Q: What does rev-vdW-DF2 give for tetragonal ZrTaSi (zirconium tantalum silicide) (space group P4/nmm, #129)?
A: The density of states within about 0.4 eV of the Fermi energy is 0.445 states/eV per atom.

Task: estimate the DFT-PBEsol result for tetragonal Ba2TiSnS6 (barium titanium tin sulfide) (space group P4mm, #99).
Answer: density of states within about 0.4 eV of the Fermi energy 0.212 states/eV per atom

Task: estimate the SOGGA11 result for HfZrTi2As2 (space group I4mm).
Answer: density of states within about 0.4 eV of the Fermi energy 0.583 states/eV per atom

Q: What does DFT-PBEsol give for a Sb_Sn center in orthorhombic SnSeTe (space group Pnma, #62) (1 of 8 replaced)?
A: The density of states within about 0.4 eV of the Fermi energy is 0.351 states/eV per atom.

Task: estimate the DFT-PBEsol result for a Ta_Sc center in tetragonal Sc2ZrCo3 intermetallic (space group P4/mmm, #123) (1 of 8 replaced).
Answer: density of states within about 0.4 eV of the Fermi energy 0.780 states/eV per atom, spin polarization near the Fermi level 5.19 % and maximum atom-resolved spin moment 0.610 Bohr magnetons

Task: estimate the DFT (r2SCAN) result for a P_S center in α-nickel monosulfide (space group P6_3/mmc, #194) (biaxial ε∥ = -1.5% on (0001), 16.7% P).
Answer: density of states within about 0.4 eV of the Fermi energy 0.606 states/eV per atom

Q: What does DFT-PBEsol give for a Ni_Ru center in hexagonal YRuP (yttrium ruthenium phosphide) (space group P-62m, #189) (1 of 9 replaced)?
A: The density of states within about 0.4 eV of the Fermi energy is 0.393 states/eV per atom.

Q: What does hybrid DFT (HSE06) give for a neutral V_Mg center in tetragonal MgLaSb2 (magnesium lanthanum antimonide) (space group P4/nmm, #129) (32 atoms/cell)?
A: The density of states within about 0.4 eV of the Fermi energy is 0.293 states/eV per atom.

Task: estimate the hybrid DFT (HSE06) result for a Zn_Ge center in triclinic La3Pt3Ge (lanthanum platinum germanide) (space group P-1, #2) (1 of 4 replaced).
Answer: density of states within about 0.4 eV of the Fermi energy 0.577 states/eV per atom

Task: estimate the DFT (r2SCAN) result for Hf4Co7Ge6 (space group Im-3m).
Answer: density of states within about 0.4 eV of the Fermi energy 0.488 states/eV per atom

Task: estimate the N12 result for a S_As center (next to 1 As) in orthorhombic ordered In0.5Al0.5As (space group Amm2, #38) (1 of 18 replaced).
Answer: density of states within about 0.4 eV of the Fermi energy 0.346 states/eV per atom

Task: estimate the MS1 result for LaCu3Ge2 (space group P63/mmc).
Answer: density of states within about 0.4 eV of the Fermi energy 0.380 states/eV per atom

Task: estimate the v2-sregTM result for cubic Nb6MoSn intermetallic (space group Pm-3, #200).
Answer: density of states within about 0.4 eV of the Fermi energy 0.748 states/eV per atom

Task: estimate the DFT-PBEsol result for a neutral Vac_B center in orthorhombic vanadium monoboride (space group Pnma, #62) (32 atoms/cell).
Answer: density of states within about 0.4 eV of the Fermi energy 0.403 states/eV per atom

Q: What does DFT (r2SCAN) give for orthorhombic ordered Hf2Se0.5S0.5 (space group Amm2, #38)?
A: The density of states within about 0.4 eV of the Fermi energy is 0.423 states/eV per atom.

Q: What does r²SCAN+D3(BJ)-ATM give for a Re_Cu center in L12-ordered Au3Cu (1 of 8 replaced)?
A: The density of states within about 0.4 eV of the Fermi energy is 0.433 states/eV per atom.

Task: estimate the DFT-PBEsol result for tetragonal Y2CoAg intermetallic (space group P4/mmm, #123).
Answer: density of states within about 0.4 eV of the Fermi energy 0.753 states/eV per atom, spin polarization near the Fermi level -3.42 % and maximum atom-resolved spin moment 0.772 Bohr magnetons

Task: estimate the hybrid DFT (HSE06) result for a Cd_Al center in rhombohedral Ti3AlC (titanium aluminum carbide) (space group R-3m, #166) (1 of 7 replaced).
Answer: density of states within about 0.4 eV of the Fermi energy 0.434 states/eV per atom

Q: What does DFT (LDA) give for a Cl_O center (site 4 of 8) in monoclinic NbWV2O8 (niobium tungsten vanadium oxide) (space group Cm, #8) (1 of 24 replaced)?
A: The density of states within about 0.4 eV of the Fermi energy is 0.447 states/eV per atom, the spin polarization near the Fermi level is 58.45 %, the total spin moment ms of the cell is 14.65 Bohr magnetons and the maximum atom-resolved spin moment is 2.123 Bohr magnetons.

Q: What does hybrid DFT (HSE06) give for hexagonal Hf4C2AsTe (space group P-6m2, #187)?
A: The density of states within about 0.4 eV of the Fermi energy is 0.240 states/eV per atom.

Task: estimate the DFT-PBEsol result for tetragonal NiCo4 intermetallic (space group I4/mmm, #139).
Answer: density of states within about 0.4 eV of the Fermi energy 1.140 states/eV per atom, spin polarization near the Fermi level -61.78 % and maximum atom-resolved spin moment 1.620 Bohr magnetons

Q: What does SOGGA give for tetragonal Ti2MnIr2CoAl2 (space group P-4m2, #115)?
A: The density of states within about 0.4 eV of the Fermi energy is 0.602 states/eV per atom and the maximum atom-resolved spin moment is 0.001 Bohr magnetons.

Q: What does hybrid DFT (HSE06) give for a neutral O_i center in rhombohedral lanthanum titanium trioxide (space group R-3c, #167) (30 atoms/cell)?
A: The density of states within about 0.4 eV of the Fermi energy is 0.260 states/eV per atom.

Q: What does DFT (r2SCAN) give for tetragonal MoNi6Al intermetallic (space group P4/mmm, #123)?
A: The density of states within about 0.4 eV of the Fermi energy is 0.775 states/eV per atom.

Q: What does MS2 give for Sc2TiNbGe2 (space group P-4m2)?
A: The density of states within about 0.4 eV of the Fermi energy is 0.711 states/eV per atom.

Q: What does vdW-DF3-opt2 give for Ca substituting for Pt in PtTe (space group R-3m) (3.85% Ca)?
A: The density of states within about 0.4 eV of the Fermi energy is 0.483 states/eV per atom.

Task: estimate the HSE06+D3(BJ) result for a neutral V_Se center (next to 2 Hf and 1 Ta) in monoclinic HfTaSnSe6 (hafnium tantalum tin selenide) (space group Cm, #8) (27 atoms/cell).
Answer: density of states within about 0.4 eV of the Fermi energy 0.177 states/eV per atom

Task: estimate the hybrid DFT (HSE06) result for monoclinic HfSc2Ru4In intermetallic (space group C2/m, #12).
Answer: density of states within about 0.4 eV of the Fermi energy 0.455 states/eV per atom and E_mix (ref. Hf3Ru4In and Sc3Ru4In, both R-3m) -24.44 meV per atom

Q: What does hybrid DFT (HSE06) give for a neutral V_Cu center (site 1 of 2) in monoclinic Pt2Cu3 intermetallic (space group C2/m, #12) (30 atoms/cell)?
A: The density of states within about 0.4 eV of the Fermi energy is 0.353 states/eV per atom.

Q: What does DFT (r2SCAN) give for a neutral La_i center in trigonal La2Pd6Sn intermetallic (space group P-3, #147) (27 atoms/cell) (remark: doubtful: the average over energy may be far from the value at the Fermi level itself, and can even change the other way)?
A: The density of states within about 0.4 eV of the Fermi energy is 0.483 states/eV per atom.

Q: What does DFT (LDA) give for a neutral Zn_Al center in tetragonal ZnAl intermetallic (space group P4/nmm, #129) (32 atoms/cell) (remark: doubtful)?
A: The density of states within about 0.4 eV of the Fermi energy is 0.342 states/eV per atom.

Task: estimate the r²SCAN+rVV10 result for monoclinic Nb9Pd25Ge2 (niobium palladium germanide) (space group C2, #5) (distant dopant pair).
Answer: density of states within about 0.4 eV of the Fermi energy 0.563 states/eV per atom and pair association energy (negative favors association) 0.941 eV